Simulation summary

Task: estimate the r2SCAN result for orthorhombic Ti5NbIr6 (Immm, orthorhombic) (in the unit cell of Ti5NbCo6).
Answer: incompressibility 455 GPa

Task: estimate the r2SCAN result for triclinic GaSeTe (P1, triclinic).
Answer: incompressibility 26 GPa

Q: What does SevenNet-0+D3(BJ) (machine-learned potential) give for triclinic C6H12Cl2HgN4S3 (P-1, triclinic)?
A: The incompressibility is 18 GPa.

Task: estimate the optB86b-vdW result for cubic LiVIrAl (F-43m, cubic).
Answer: incompressibility 171 GPa

Task: estimate the PBEsol result for tetragonal TaGe2 (I4/mmm, tetragonal).
Answer: incompressibility 164 GPa

Q: What does r2SCAN give for trigonal BaMgAg2As2O8 (P-3, trigonal)?
A: The incompressibility is 91 GPa.

Q: What does PBEsol give for tetragonal ZnSc2GeN4 (I-42m, tetragonal) (in the unit cell of ZnIn2GeN4)?
A: The incompressibility is 132 GPa.

Task: estimate the PET-OMat-S (machine-learned potential) result for tetragonal Rh3Ni5 (I-4m2, tetragonal).
Answer: incompressibility 194 GPa

Task: estimate the PET-MAD-S 1.6 (machine-learned potential) result for triclinic Rb2PbHfSe4 (P1, triclinic).
Answer: incompressibility 37 GPa

Q: What does PET-MAD-S 1.6+D3(BJ) (machine-learned potential) give for triclinic C12H4F4Br2O2 (P-1, triclinic)?
A: The incompressibility is 11 GPa.

Task: estimate the HSE06 result for monoclinic AlMo (C2/m, monoclinic).
Answer: incompressibility 185 GPa

Q: What does SevenNet-0 (machine-learned potential) give for orthorhombic La2RhCuGe4 (Amm2, orthorhombic)?
A: The incompressibility is 90 GPa.